DFT results

With r2SCAN, we obtain for Ca4Ag3F12 (Im-3) a formation energy per atom of -3.06 eV/atom. With r2SCAN+U, we obtain for NiLiF4 (P2_1/c, no. 14) a formation energy per atom of -2.34 eV/atom. Calculations on Ti3Sm3O8Se2 (P2_1/m, no. 11) with r2SCAN+U yield a formation energy per atom of -3.28 eV/atom. With r2SCAN, we obtain for InPd3Ba4 (Pmm2, no. 25) a formation energy per atom of -0.54 eV/atom. Calculations on In4CuRh5 (P4/mmm, no. 123) with r2SCAN yield a formation energy per atom of -0.41 eV/atom. With r2SCAN, we obtain for InPt2Ca2 (C2/c, no. 15) a formation energy per atom of -0.99 eV/atom. With r2SCAN+rVV10, we obtain for SbHBrCl6 (P1, no. 1) a formation energy per atom of -0.64 eV/atom. Calculations on Cu3RhSr3 (C2/m, no. 12) with r2SCAN yield a formation energy per atom of -0.08 eV/atom. Calculations on MoW2Se4S2 (P3m1, no. 156) with r2SCAN+rVV10 yield a formation energy per atom of -0.72 eV/atom. Calculations on Au10AgBa (Pmmm, no. 47) with r2SCAN yield a formation energy per atom of -0.23 eV/atom. With r2SCAN+U, we obtain for V2SrSbO8 (C2/m, no. 12) a formation energy per atom of -2.36 eV/atom. Calculations on La4GeBi (P2_1/m, no. 11) with r2SCAN yield a formation energy per atom of -0.76 eV/atom. Calculations on beta-MgPd3 (Pm-3m) with r2SCAN yield a formation energy per atom of -0.46 eV/atom. Calculations on GaCuPd4As (P4/mmm, no. 123) with r2SCAN yield a formation energy per atom of -0.42 eV/atom. With r2SCAN, we obtain for LaCuZnGe2 (I-4m2) a formation energy per atom of -0.56 eV/atom. Calculations on C24H20N2O6 (P-1, no. 2) with r2SCAN+rVV10 yield a formation energy per atom of -0.25 eV/atom. With r2SCAN, we obtain for InCa3O (Pm-3m, no. 221) a formation energy per atom of -1.57 eV/atom. Calculations on GaBa2Te (Cmcm, no. 63) with r2SCAN+rVV10 yield a formation energy per atom of -1.24 eV/atom. With r2SCAN, we obtain for Ru3W (P-6m2, no. 187) a formation energy per atom of 0.08 eV/atom. With r2SCAN, we obtain for YAg2Ga (P63/mmc) a formation energy per atom of -0.33 eV/atom. Calculations on K4Mn3SnCl12 (Im-3m) with r2SCAN+U+rVV10 yield a formation energy per atom of -1.78 eV/atom. Calculations on Ba2Mn2TiSi2O9(PO4) (P-1) with r2SCAN+U yield a formation energy per atom of -2.97 eV/atom. Calculations on Ga2La3 (P4/mbm, no. 127) with r2SCAN yield a formation energy per atom of -0.56 eV/atom. With r2SCAN, we obtain for TlUOsO6 (Imma) a formation energy per atom of -2.03 eV/atom. Calculations on Y6FeSe2 (P-62m) with r2SCAN yield a formation energy per atom of -0.75 eV/atom. Calculations on RhSiTe (P2_1/c, no. 14) with r2SCAN yield a formation energy per atom of -0.55 eV/atom. Calculations on GaMnLaO5 (Pbam, no. 55) with r2SCAN+U yield a formation energy per atom of -2.65 eV/atom. Calculations on MnNa2KCl6 (P1, no. 1) with r2SCAN+U+rVV10 yield a formation energy per atom of -1.75 eV/atom. Calculations on CuBaS3 (P2_1, no. 4) with r2SCAN+rVV10 yield a formation energy per atom of -1.08 eV/atom. Calculations on Be3LaP3 (Pnma, no. 62) with r2SCAN yield a formation energy per atom of -0.79 eV/atom. With r2SCAN, we obtain for Cd5(PO4)3Cl (P63/m) a formation energy per atom of -2.01 eV/atom. Calculations on NaTlTeBr6 (P-31c) with r2SCAN+rVV10 yield a formation energy per atom of -0.81 eV/atom.